Crystal; Space group; System; Functional; Remark; Overall reaction energy, normalized per atom removed [eV]
bulk HfF4 crystal; C2/c; etch reaction HfF4(s) + en(g) → HfF4(en)(g) (en = ethylenediamine); RPBE//r²SCAN+rVV10; only r2SCAN+rVV10 has a lab check's verdict; -0.71
(100) crystal plane of beta-phase ZrF4, as a surface; -; reaction Zr* + 4 F* + 2 PEt3(g) → Zr vacancy + ZrF4(PEt3)2(g) at a top Zr atom (originally bonded to 6 F), 1.54 nm² cell; r²SCAN+rVV10; not checked against measurements; 1.59
LiF surface with (100) orientation; -; reaction Li* + F* + en(g) → Li vacancy + LiF(en)(g) (en = ethylenediamine) at a top Li atom (originally bonded to 5 F), 1.18 nm² cell; ωB97M-V//r²SCAN+rVV10; not checked against measurements; 2.71
fluorinated monoclinic HfO2(-111), with 18.3 F per nm²; -; "reaction Hf* + 4 F* + HCOOH(g) → Hf vacancy + HfF3(HCOO)(g) + HF(g) at a top Hf atom (originally bonded to 6 F; already out on the surface, 6.3 Å from its lattice site), in a rebuilt form of the surface, 1.31 nm² cell"; rev-vdW-DF2//r²SCAN+rVV10; "r2SCAN+rVV10 missed its lab check on which materials etch; the surface has many rebuilt forms, and lower ones may exist; the surface is metastable, as it has a lower form"; 2.27
fluorinated anatase TiO2(101), with 10.3 F per nm²; -; reaction Ti* + 4 F* + 4 HI(g) → Ti vacancy + TiI4(g) + 4 HF(g) at a top Ti atom (originally bonded to 4 O and 2 F), 1.16 nm² cell; ωB97M-V//r²SCAN+rVV10; r2SCAN+rVV10 missed its lab check on which materials etch; 5.06
bulk PbF2 crystal; Fm-3m; etch reaction PbF2(s) + HCOOH(g) → PbF(HCOO)(g) + HF(g); HSE06-D3(BJ)//r²SCAN+rVV10; only r2SCAN+rVV10 has a lab check's verdict; 2.20
InF3 surface with (01-12) orientation; -; reaction In* + 3 F* + iPrOH(g) → In vacancy + InF2(OiPr)(g) + HF(g) at a top In atom (originally bonded to 6 F), 1.17 nm² cell; HSE06-D3(BJ)//r²SCAN+rVV10; r2SCAN+rVV10 missed its lab check on which materials etch; 5.01
α-AlF3(01-12) with one added AlF3 unit; -; reaction Al* + 3 F* + CF3COOH(g) → AlF2(CF3COO)(g) + HF(g) at the added Al atom (originally bonded to 5 F), 1.92 nm² cell; rev-vdW-DF2//r²SCAN+rVV10; r2SCAN+rVV10 missed its lab check on which materials etch; 2.70
ZnF2(110); -; reaction Zn* + 2 F* + 2 CH3CN(g) → Zn vacancy + ZnF2(CH3CN)2(g) at a top Zn atom (originally bonded to 5 F), 1.65 nm² cell; RPBE//r²SCAN+rVV10; not checked against measurements; 1.33
bulk GaF3; R-3c; etch reaction GaF3(s) + 3 H(Me2amd)(g) → Ga(Me2amd)3(g) + 3 HF(g) (Me2amd = N,N'-dimethylacetamidinate); rev-vdW-DF2//r²SCAN+rVV10; only r2SCAN+rVV10 has a lab check's verdict; 2.32
bulk SnF4; I4/mmm; etch reaction SnF4(s) + CH3SH(g) → SnF3(SCH3)(g) + HF(g); ωB97M-V//r²SCAN+rVV10; only r2SCAN+rVV10 has a lab check's verdict; 1.60
MgF2(110); -; reaction Mg* + 2 F* + 2 C2H6(g) → Mg vacancy + Mg(C2H5)2(g) + 2 HF(g) at a top Mg atom (originally bonded to 5 F), 1.58 nm² cell; ωB97M-V//r²SCAN+rVV10; r2SCAN+rVV10 missed its lab check on which materials etch; 10.43
fluorinated (111)-oriented slab of bixbyite In2O3 with 3.4 × 10¹⁴ fluorine atoms per cm²; -; reaction In* + 3 F* + PEt3(g) → In vacancy + InF3(PEt3)(g) at a top In atom (originally bonded to 3 O and 3 F), 1.78 nm² cell; rev-vdW-DF2//r²SCAN+rVV10; not checked against measurements; 3.80
bulk CuCl crystal; F-43m; etch reaction CuCl(s) + NMe3(g) → CuCl(NMe3)(g); ωB97M-V//r²SCAN+rVV10; only r2SCAN+rVV10 has a lab check's verdict; 0.48
MnCl2 surface with (10-14) orientation; -; reaction Mn* + 2 Cl* + N2H4(g) → Mn vacancy + MnCl2(N2H4)(g) at a top Mn atom (originally bonded to 5 Cl), 1.58 nm² cell; rev-vdW-DF2//r²SCAN+rVV10; not checked against measurements; 1.26
SrF2 surface with (111) orientation; -; reaction Sr* + 2 F* + NH3(g) → Sr vacancy + SrF(NH2)(g) + HF(g) at a top Sr atom (originally bonded to 7 F), 1.29 nm² cell; HSE06-D3(BJ)//r²SCAN+rVV10; r2SCAN+rVV10 missed its lab check on which materials etch; 8.27
fluorinated MgO(111), with 13.1 F per nm²; -; reaction Mg* + 2 F* + CH4(g) → Mg vacancy + MgF(CH3)(g) + HF(g) at a top Mg atom (originally bonded to 3 O and 3 F), 1.22 nm² cell; HSE06-D3(BJ)//r²SCAN+rVV10; r2SCAN+rVV10 missed its lab check on which materials etch; 9.04
NiCl2(10-14) with one added NiCl2 unit; -; reaction Ni* + 2 Cl* + CH3OH(g) → NiCl(OCH3)(g) + HCl(g) at the added Ni atom (originally bonded to 4 Cl), 1.44 nm² cell; RPBE//r²SCAN+rVV10; "r2SCAN+rVV10 missed its lab check on which materials etch; its electronic state is in doubt"; 0.74
fluorinated (110) surface of rutile SnO2 bearing 9.3 F atoms per nm²; -; reaction Sn* + 4 F* + 2 Hacnac(g) → Sn vacancy + SnF2(acnac)2(g) + 2 HF(g) (acnac = 4-iminopent-2-en-2-olate) at a top Sn atom (originally bonded to 5 O and 1 F), 1.29 nm² cell; HSE06-D3(BJ)//r²SCAN+rVV10; "r2SCAN+rVV10 missed its lab check on which materials etch; sensitive to the slab's thickness"; 4.68
CdF2 surface with (111) orientation; -; reaction Cd* + 2 F* + 2 pyridine(g) → Cd vacancy + CdF2(py)2(g) (py = pyridine) at a top Cd atom (originally bonded to 7 F), 1.50 nm² cell; RPBE//r²SCAN+rVV10; not checked against measurements; 1.31
Rh(s); Fm-3m; etch reaction Rh(s) + 3 Hacac(g) → Rh(acac)3(g) + 1.5 H2(g); rev-vdW-DF2//r²SCAN+rVV10; only r2SCAN+rVV10 has a lab check's verdict; 0.82
NiF2 surface with (110) orientation; -; reaction Ni* + 2 F* + HI(g) → Ni vacancy + NiFI(g) + HF(g) at a top Ni atom (originally bonded to 5 F), 1.20 nm² cell; r²SCAN+rVV10; this method missed its lab check on which materials etch; 4.86
bulk LaCl3 crystal; P63/m; etch reaction LaCl3(s) + Htfac(g) → LaCl2(tfac)(g) + HCl(g) (tfac = trifluoroacetylacetonate); r²SCAN+rVV10; -; 2.95
bulk Al2O3; R-3c; etch reaction 1/2 Al2O3(s) + 3 HCl(g) + 2 NMe3(g) → AlCl3(NMe3)2(g) + 1.5 H2O(g); HSE06-D3(BJ)//r²SCAN+rVV10; only r2SCAN+rVV10 has a lab check's verdict; -1.05
bulk CuCl2 crystal; C2/m; etch reaction CuCl2(s) + 2 NH3(g) → Cu(NH2)2(g) + 2 HCl(g); rev-vdW-DF2//r²SCAN+rVV10; only r2SCAN+rVV10 has a lab check's verdict; 2.88
bare NiO(100); -; reaction Ni* + 2 HCl(g) + NH3(g) → Ni vacancy holding 2 H + NiCl2(NH3)(g) at a top Ni atom (originally bonded to 5 O), 1.38 nm² cell; HSE06-D3(BJ)//r²SCAN+rVV10; not checked against measurements; -0.56
β-ZrF4(100) plus one ZrF4 formula unit; -; reaction Zr* + 4 F* + 2 Hdmae(g) → ZrF2(dmae)2(g) + 2 HF(g) (dmae = 2-dimethylaminoethoxide) at the added Zr atom (originally bonded to 6 F), 1.54 nm² cell; RPBE//r²SCAN+rVV10; r2SCAN+rVV10 missed its lab check on which materials etch; 0.55
pristine hexagonal La2O3(0001); -; reaction La* + 3 HCl(g) + NH3(g) → La vacancy holding 3 H + LaCl3(NH3)(g) at a top La atom (originally bonded to 6 O), 1.20 nm² cell; rev-vdW-DF2//r²SCAN+rVV10; "not checked against measurements; the last uptake includes an O atom's return to its site"; -2.06
bulk CuO crystal; P21/c; etch reaction CuO(s) + 2 H(Me2amd)(g) → Cu(Me2amd)2(g) + H2O(g) (Me2amd = N,N'-dimethylacetamidinate); RPBE//r²SCAN+rVV10; "only r2SCAN+rVV10 has a lab check's verdict; r2SCAN+rVV10 distorts this crystal's cell"; 0.57
bulk CoO crystal; Fm-3m; etch reaction CoO(s) + 2 HCl(g) + pyridine(g) → CoCl2(py)(g) + H2O(g) (py = pyridine); r²SCAN+rVV10; -; -0.67
bulk LaF3 crystal; P-3c1; etch reaction LaF3(s) + 2 PEt3(g) → LaF3(PEt3)2(g); rev-vdW-DF2//r²SCAN+rVV10; only r2SCAN+rVV10 has a lab check's verdict; 2.34
chlorinated m-HfO2(-111), Cl areal density 9.2 × 10¹⁴ cm⁻²; -; reaction Hf* + 4 Cl* + 4 NH3(g) → Hf vacancy + Hf(NH2)4(g) + 4 HCl(g) at a top Hf atom (originally bonded to 4 O and 3 Cl), 1.31 nm² cell; ωB97M-V//r²SCAN+rVV10; "r2SCAN+rVV10 missed its lab check on which materials etch; includes the strain of a crowded layer; may include a rearrangement of the surface"; 5.85